DFT results

[PBEsol] ordered In0.4Sc0.2Al0.4N in R3m, in the unit cell of In2GaAl2N5: softest optical mode frequency at q = 0 (negative if unstable) = 51.68 1/cm
[EAM (force field)] B2 NiAl in Pm-3m, +4.5% shear strain between [001] and [110]: softest optical mode frequency at q = 0 (negative if unstable) = 297.9 1/cm
[PET-OMat-S (machine-learned potential)] LaAsO4 in I4_1/amd: softest optical mode frequency at q = 0 (negative if unstable) = 94.97 1/cm
[r2SCAN] Ta4Nb3 in P6/mmm, -3.6% biaxial strain in the (0001) plane, other dimensions held: softest optical mode frequency at q = 0 (negative if unstable) = 94.02 1/cm
[r²SCAN+rVV10] GeIn4STe6 in P-3m1: softest optical mode frequency at q = 0 (negative if unstable) = -144.9 1/cm
[MACE-MPA-0 (machine-learned potential)] BaSr2Ga in P4/mmm: softest optical mode frequency at q = 0 (negative if unstable) = 40.80 1/cm
[PET-MAD-S 1.6 (machine-learned potential)] BaLiCuSi in R3m: softest optical mode frequency at q = 0 (negative if unstable) = 76.77 1/cm
[HSE06] CaAu4Sb2 in R-3m: softest optical mode frequency at q = 0 (negative if unstable) = -42.93 1/cm
[vdW-DF2] AsGaO2S in P4mm: softest optical mode frequency at q = 0 (negative if unstable) = -181.5 1/cm
[r²SCAN+D3(BJ)] BiGaO2S in P4mm: softest optical mode frequency at q = 0 (negative if unstable) = 109.4 1/cm, one-third of the trace of the high-frequency dielectric tensor = 6.443, orientationally averaged refractive index in the long-wavelength limit = 2.538, double refraction (n_e − n_o) = -0.269
[MACE-MPA-0 (machine-learned potential)] Ag2Zn in I4/mmm, +2.4% equibiaxial strain in (100) (remark: doubtful: it relaxed to a cell whose proportions differ from the given one's by over 8%): softest optical mode frequency at q = 0 (negative if unstable) = 73.07 1/cm
[PET-OMat-S (machine-learned potential)] ScSeH in P-6m2: softest optical mode frequency at q = 0 (negative if unstable) = 221.0 1/cm
[vdW-DF2] NiSn in P6/mmm: softest optical mode frequency at q = 0 (negative if unstable) = 62.89 1/cm
[MACE-MPA-0 (machine-learned potential)] ordered Ga0.4In0.4Al0.2N in R-3m: softest optical mode frequency at q = 0 (negative if unstable) = 68.02 1/cm
[LDA] ScPdAs in F-43m: softest optical mode frequency at q = 0 (negative if unstable) = 189.5 1/cm
[r2SCAN] ordered Mg0.25Cd0.25Zn0.5Te in P3m1: softest optical mode frequency at q = 0 (negative if unstable) = 27.50 1/cm, lattice thermal conductivity (κ_xx + κ_yy + κ_zz)/3 at 300 K = 5.653 W m-1 K-1, basal-plane (⊥ c) lattice thermal conductivity at T = 300 K = 6.265 W m-1 K-1, lattice thermal conductivity κ_L along c at 300 K = 4.429 W m-1 K-1, κ_l,avg (300 K, no isotope scattering) = 5.828 W m-1 K-1
[r2SCAN] Be3ZnSe4 in Amm2: softest optical mode frequency at q = 0 (negative if unstable) = 75.69 1/cm
[PBEsol] Rb2NaLuF6 in I4/m: softest optical mode frequency at q = 0 (negative if unstable) = 22.27 1/cm, one-third of the trace of the high-frequency dielectric tensor = 2.167, orientationally averaged refractive index in the long-wavelength limit = 1.472, double refraction (n_e − n_o) = 0.003
[vdW-DF3-opt2] SrAg2In in F-43m: softest optical mode frequency at q = 0 (negative if unstable) = 63.75 1/cm
[MACE-MPA-0 (machine-learned potential)] SrHfP2O8 in C2/m: softest optical mode frequency at q = 0 (negative if unstable) = -36.35 1/cm
[r2SCAN] GeSiCSn in R3m: softest optical mode frequency at q = 0 (negative if unstable) = 94.02 1/cm
[r2SCAN] hcp Al, -0.8% axial strain in the [0001] direction: softest optical mode frequency at q = 0 (negative if unstable) = 167.5 1/cm
[r²SCAN+D3(BJ)-ATM] CsNaPdH2 in I4mm, +1.5% biaxial strain in the (001) plane: softest optical mode frequency at q = 0 (negative if unstable) = -37.03 1/cm
[rev-vdW-DF2] ZrWSe2Te2 in P2/m: softest optical mode frequency at q = 0 (negative if unstable) = 61.09 1/cm
[LDA] Rb2PoI6 in I4/m: softest optical mode frequency at q = 0 (negative if unstable) = 25.50 1/cm
[HSE06] CsHHfF6 in P1, in the unit cell of TlHHfF6: softest optical mode frequency at q = 0 (negative if unstable) = 30.23 1/cm
[r2SCAN] YAlF6 in Fm-3m: softest optical mode frequency at q = 0 (negative if unstable) = -25.42 1/cm
[r2SCAN] Rb2TeBr4 in I4/mmm, in the unit cell of Rb2SeBr4: softest optical mode frequency at q = 0 (negative if unstable) = 23.80 1/cm
[MACE-MPA-0 (machine-learned potential)] BeCdSSe in P3m1: softest optical mode frequency at q = 0 (negative if unstable) = 90.25 1/cm
[PET-OMat-S (machine-learned potential)] Mo3N2 in R-3c: softest optical mode frequency at q = 0 (negative if unstable) = 127.6 1/cm
[PET-OMat-S (machine-learned potential)] chalcostibite CuSbS2, +3.6% axial strain in the [100] direction: softest optical mode frequency at q = 0 (negative if unstable) = 36.14 1/cm
[PET-OMat-S (machine-learned potential)] LaNi4Sn in Cmmm: softest optical mode frequency at q = 0 (negative if unstable) = 88.86 1/cm